Within hybrid DFT (HSE06), the (100) surface of Ta2WB2 [P4/mbm] (18.2 Å film) is found to have a density of states within about 0.2 eV of the Fermi level of 0.262 states/eV per atom.
Within DFT (r2SCAN), a Sr-for-Rb substitution (site 1 of 2) in Cl1 Rb1 [R3m, No. 160] (on 1 of 14 sublattice sites) (remark: doubtful) is found to have a net spin moment of the cell of 0.000 μB and a largest spin moment on one atom of 0.000 μB.